harmonic transition-state theory on optB88-vdW//rev-vdW-DF2 predicts that the reaction Mo((CH3)3CN)2(N(CH3)2)* → Mo((CH3)3CN)2* + N(CH3)2* on Si-terminated tetragonal MoSi2(112) (remark: the same calculation in rev-vdW-DF2 missed its lab check on barriers; the barrier may be too low, as DFT didn't follow the whole path) has a log10 k_fwd (s⁻¹) at 200 °C of 9.9, a log10 k_fwd (s⁻¹) at 300 °C of 10.6, a log10 k_fwd (s⁻¹) at 400 °C of 11.0 and a log10 k_b (s⁻¹ per site, unit coverages) at 300 °C of 3.6.